DFT results

CH3OH* → CH3* + OH* on Mo(110) precovered with 8.0 O atoms/nm², slab cell with a surface area of 1.12 nm² by rev-vdW-DF2 (remark: this method missed its lab check on clean surfaces' barriers; any barrier to entering the layer is left out) => ETS relative to the gas-phase reactant 0.26 eV
the reaction Si3H8* → SiH3SiHSiH3* + H* on Si-terminated C54-TiSi2(111) precovered with 3.9 (Cp) per nm², 1.82 nm² cell by r2SCAN+rVV10//rev-vdW-DF2 (remark: the same calculation in rev-vdW-DF2 missed its lab check on clean surfaces' barriers; the layer has a lower arrangement that the search missed; the surface itself rearranges; the layer rearranges into a higher form than its reference, and a lower one may exist; the barrier may be too low, as DFT didn't follow the whole path) => ETS relative to the gas-phase reactant 1.73 eV
the reaction Rh(acac)(cod)* → Rh(acac)* + cod* on Rh(111) precovered with 11.4 Al per nm², 1.57 nm² cell, acac: acetylacetonate, cod: 1,5-cyclooctadiene by rev-vdW-DF2 (remark: this method missed its lab check on clean surfaces' barriers; the layer has a lower arrangement that the search missed; the barrier may be far too high, as the path may not begin at the reactant's lowest pose; the saddle has no imaginary mode on a rigid slab; the surface itself rearranges; the search may have missed a lower arrangement of the layer) => ETS relative to the gas-phase reactant -2.91 eV
the reaction Ru(acac)2(CO)2* → Ru(CH3C(O)CHC(CH2)O)(acac)(CO)2* + H* on Ru(10-15) precovered with 1.2 acac per nm², 1.69 nm² cell, acac: acetylacetonate by rev-vdW-DF2 (remark: this method missed its lab check on clean surfaces' barriers; any barrier to entering the layer is left out) => ETS relative to the gas-phase reactant -2.80 eV
surface reaction SiH4* → SiH3* + H* over CoSi(100) (Co/Si termination) at a Me-amd coverage of 3.2 per nm², 1.56 nm² cell, Me-amd: N,N'-dimethylacetamidinate by RPBE//rev-vdW-DF2 (remark: the layer has a lower arrangement that the search missed) => ETS relative to the gas-phase reactant 0.71 eV
SiHCl3* → SiCl3* + H* on F-precovered, Si-terminated tetragonal MoSi2(112) (16.9 F/nm²), slab cell with a surface area of 1.24 nm² by rev-vdW-DF2 (remark: this method missed its lab check on clean surfaces' barriers; the layer has a lower arrangement that the search missed; the surface itself rearranges; the layer rearranges into a higher form than its reference, and a lower one may exist; may include a further rebuilding of the surface; further bonds break past the saddle) => ETS relative to the gas-phase reactant 3.05 eV, difference in gas-referenced transition-state energy between the covered and clean surfaces (covered − clean) 2.95 eV
reaction Si2H6* → SiH3SiH2* + H* on Si-terminated PtSi(011) (axes b < a < c) precovered with 5.1 F per nm², slab cell with a surface area of 1.58 nm² by RPBE//rev-vdW-DF2 (remark: any barrier to entering the layer is left out) => ETS relative to the gas-phase reactant 0.94 eV
reaction Cu(hfac)(cod)* → Cu(cyclo[CCH2CH2CHCHCH2CH2CH])(hfac)* + H* on Al-terminated θ-CuAl2(001) precovered with 13.7 H per nm², 1.83 nm² cell, cod: 1,5-cyclooctadiene, hfac: hexafluoroacetylacetonate by RPBE//rev-vdW-DF2 (remark: the barrier may be too high, as the path starts above the reactants' lowest state; the surface itself rearranges; the layer rearranges into a higher form than its reference, and a lower one may exist; may include a further rebuilding of the surface; a lower path, on which other bonds change too, may exist; any barrier to entering the layer is left out) => ETS relative to the gas-phase reactant 2.68 eV
elementary step CH3CH2OH(ad) → CH3CH2O(ad) + H(ad) on acac-modified Ir(111) (ligand density 3.1 nm⁻²), 1.61 nm² cell, acac: acetylacetonate by optB88-vdW//rev-vdW-DF2 (remark: the same calculation in rev-vdW-DF2 missed its lab check on clean surfaces' barriers; the layer has a lower arrangement that the search missed; the layer rearranges into a lower form than its reference; the search may have missed a lower arrangement of the layer; any barrier to entering the layer is left out) => ETS relative to the gas-phase reactant 0.32 eV
reaction AlH(CH3)2* → Al(CH3)2* + H* on Al/Ni-terminated NiAl(110) precovered with 3.7 (Cp) per nm², slab cell with a surface area of 1.64 nm² by RPBE//rev-vdW-DF2 (remark: the layer rearranges into a higher form than its reference, and a lower one may exist; any barrier to entering the layer is left out) => ETS relative to the gas-phase reactant -0.04 eV
reaction Ni(iPr-dad)2* → Ni(CH3CH(CH3)NCHCHNC(CH3)CH3)(iPr-dad)* + H* on Ni/Si-terminated NiSi(111) precovered with 1.3 N(CH3)2 per nm², 1.54 nm² cell, iPr-dad: 1,4-diisopropyl-1,4-diazabutadiene by optB88-vdW//rev-vdW-DF2 (remark: the same calculation in rev-vdW-DF2 missed its lab check on clean surfaces' barriers; any barrier to entering the layer is left out) => ETS relative to the gas-phase reactant -1.05 eV
dissociation of adsorbed Al(CH3)2Cl into adsorbed Al(CH3)2 and Cl on the C-covered, Al-terminated Al3Ta(110) surface (8.6 C nm⁻²), slab cell with a surface area of 1.4 nm² by RPBE//rev-vdW-DF2 (remark: the layer has a lower arrangement that the search missed; the surface itself rearranges; may include a further rebuilding of the surface; further bonds break past the saddle) => ETS relative to the gas-phase reactant -1.71 eV
reaction Ni(CH2CHCH2)(Cp)* → Ni(Cp)* + CH2CHCH2* on Ni-terminated δ-Ni2Si(100) (axes b < a < c) precovered with 3.8 Cl per nm², slab cell with a surface area of 1.05 nm² by optB88-vdW//rev-vdW-DF2 (remark: the same calculation in rev-vdW-DF2 missed its lab check on clean surfaces' barriers; the barrier may be too high, as the path starts above the reactants' lowest state; the layer rearranges into a higher form than its reference, and a lower one may exist) => ETS relative to the gas-phase reactant -1.88 eV
dissociation of adsorbed Si2H6 into adsorbed SiH3SiH2 and H on the Cl-covered, Si-terminated CoSi2(111) surface (9.9 Cl nm⁻²), slab cell with a surface area of 1.12 nm² by rev-vdW-DF2 (remark: this method missed its lab check on clean surfaces' barriers; the layer has a lower arrangement that the search missed; the surface itself rearranges; the layer rearranges into a higher form than its reference, and a lower one may exist; may include a further rebuilding of the surface; a lower path may have been missed) => ETS relative to the gas-phase reactant 1.55 eV
the reaction ZrCp2Cl2* → ZrCpCl2* + (Cp)* on Si-terminated ZrSi2(021) (axes c < a < b) by RPBE//rev-vdW-DF2 (remark: the barrier may be far too high, as the path may not begin at the reactant's lowest pose; the saddle is mainly another motion than the bond's breaking) => ETS relative to the gas-phase reactant 1.68 eV
surface reaction AlI3(ads) → AlI2(ads) + I(ads) on Al/Sc-terminated Al3Sc(111) initially covered with N(CH3)2 at 4.3 per nm², slab cell with a surface area of 1.16 nm² by optB88-vdW//rev-vdW-DF2 (remark: the same calculation in rev-vdW-DF2 missed its lab check on clean surfaces' barriers; the layer rearranges into a higher form than its reference, and a lower one may exist; any barrier to entering the layer is left out) => ETS relative to the gas-phase reactant -0.27 eV